Simulation summary

At the HSE06 hybrid DFT level, interstitial H near the interface of amorphous Al2O3 on β-Ga2O3(-201) (within amorphous Al2O3, 1.2 Å off interface 2, attached to 1 O in charge state q = +1, to 1 Ga in charge state q = -1) (remark: one site in one model; one charge is only metastable; this method missed its lab check) shows an ε(+1/0) − E_VBM(β-Ga2O3) of 5.87 eV, a transition level below conduction band of β-Ga2O3 (+1/0) of -1.68 eV, a Fermi level above the amorphous Al2O3 VBM at which charge states +1 and 0 have equal formation energy of 5.16 eV and a (+1/0) charge transition level below the CBM of amorphous Al2O3 of 0.28 eV.